DFT results

At the DD-r2SCAN level, W on Hf's site next to interstitial H in HfZrO4 in Pc (net spin 1 μB at charge -2 and 0 μB at charge -3, in a metastable form at charge -3) (remark: the host also self-traps holes; such values missed their lab check) shows a free-to-bound emission linewidth at 0 K (hole capture in charge state -3) of 0.47 eV.
At the r2SCAN meta-GGA level, Ir on Al's site in wurtzite AlN in P63mc (net spin 0 μB at charge +2 and 1 μB at charge +1) (remark: such values missed their lab check) shows a PL FWHM (0 K, electron capture, initial charge +2) of 0.51 eV.
At the DD-r2SCAN level, manganese substituting for yttrium in cubic yttria (on the Y site with 6 O neighbours at a mean 2.28 Å, net spin 4 μB at charge 0 and 5 μB at charge -1) (remark: such values missed their lab check) shows a PL FWHM (0 K, electron capture, initial charge 0) of 0.71 eV.
At the r2SCAN meta-GGA level, an Au_Si center in 3C-SiC in F-43m (net spin 3 μB at charge 0 and 2 μB at charge -1) (remark: the spin is unsure; such values missed their lab check) shows a free-to-bound emission linewidth at 0 K (hole capture in charge state -1) of 0.29 eV.
According to HISS, F_O–Ba_Hf in m-HfO2 (on the O site with 3 Hf neighbours at a mean 2.08 Å, net spin 1 μB at charge +2 and 0 μB at charge +1) (remark: such values missed their lab check) has a PL FWHM (0 K, electron capture, initial charge +2) of 0.58 eV.
At the HSE06 hybrid DFT level, an Ir_Ti center in rutile TiO2 (net spin 2 μB at charge +1 and 1 μB at charge 0) (remark: depends on the cell's size; the host also self-traps holes; such values missed their lab check) shows a free-to-bound emission linewidth at 0 K (hole capture in charge state 0) of 0.44 eV.
According to r2SCAN meta-GGA, C_i–Zn_Si in Si (net spin 1 μB at charge -1 and 0 μB at charge -2, in a metastable form at charge -1) (remark: the same atoms are lower as another defect; such values missed their lab check) has a free-to-bound emission linewidth at 0 K (hole capture in charge state -2) of 0.11 eV.
According to HISS, a Pb_Al center in alpha-Al2O3 (net spin 1 μB at charge 0 and 0 μB at charge -1) (remark: such values missed their lab check) has a PL FWHM (0 K, electron capture, initial charge 0) of 0.70 eV and a free-to-bound emission linewidth at 0 K (hole capture in charge state -1) of 0.65 eV.